r2SCAN gives orthorhombic Cs2CdSi (Cmcm) (in the unit cell of Cs2ZnSi) (remark: doubtful) a conduction-band effective mass of 0.49 m0. r2SCAN+rVV10 gives Rb5CuO2Te (P4/mmm) (remark: doubtful: it includes the strain energy of another functional's geometry) an E_form of -1.22 eV atom⁻¹. vdW-DF-C09 gives trigonal InMnGaCl6 (P312) (↑↓↑↓ spin stacking of (10-10) planes) a net spin moment of 0.00 μB per atom. HSE06+D3(BJ) gives triclinic C5H5NS3 (P-1) a calculated direct gap Eg,dir of 2.798 eV. r2SCAN predicts that Rh3Ga (I4/mmm) has an average volume per atom of 13.8 Å^3/atom. OFR2 gives Nb3ZrBi2P2 (P3m1) an average volume per atom of 19.9 Å^3/atom. r2SCAN predicts that CO2 (Pbcn) (-1.5% biaxial strain in the (100) plane) has a calculated direct gap Eg,dir of 7.251 eV. PBEsol predicts that trigonal RbKNaSb (P-3m1) has an average volume per atom of 38.4 Å^3/atom. r2SCAN gives rhombohedral Ba6Ni5O15 (R32) (+2% biaxial strain parallel to (10-10), zero out-of-plane strain) a highest spin moment of any atom of 1.623 μ_B, an E_strained − E_unstrained of 8.311 meV/atom and a mean in-plane normal stress in the tension-positive convention of 4.959 GPa. r2SCAN+rVV10 gives monoclinic HfZrTiSnS8 (P2/m) an E_form of -1.43 eV atom⁻¹. PBEsol+DMFT predicts that orthorhombic Ti5Pb (Cmmm) has a largest paramagnetic-state d-shell local moment at long times of 0.626 μ_B, a largest instantaneous d-electron local moment of 1.751 μ_B and a m*/m_band of 1.376. r2SCAN gives cubic TaRhNi4 (F-43m) (+2% biaxial strain parallel to (111), zero out-of-plane strain) a mean nearest-neighbor separation of 2.472 angstrom, a shortest Ta–X distance (X in the first shell) of 2.752 angstrom and a distance from tantalum to the furthest atom in its first coordination sphere of 2.908 angstrom. SevenNet-l3i5 (machine-learned potential) gives rhombohedral HfNb4C5 (R-3m) a polycrystalline shear modulus in the Voigt-Reuss-Hill approximation of 165.1 GPa, a VRH-averaged elastic modulus E of 413.8 GPa, a second-order elastic constant C11 of 485.6 GPa, a second-order elastic constant C12 of 156.3 GPa, a second-order elastic constant C13 of 193.2 GPa and a second-order elastic constant C33 of 460.5 GPa. r2SCAN predicts that tetragonal Pd5CuCd4 (P4/mmm) has a density ρ of 10.67 g cm⁻³, a mean nearest-neighbor separation of 2.758 angstrom, an a-axis length of 3.036 angstrom, a c-axis length of 17.65 angstrom and an avg. 1NN shell distance (Cd site) of 2.925 angstrom. PBEsol gives rhombohedral CdHg3Zn3Te7 (R3m) (under biaxial strain of -1.2% in the (0001) plane) an average volume per atom of 31.2 Å^3/atom. PET-OMat-S (machine-learned potential) predicts that orthorhombic Ni3Cu3Ga2 (Pmmm) has an average volume per atom of 11.9 Å^3/atom.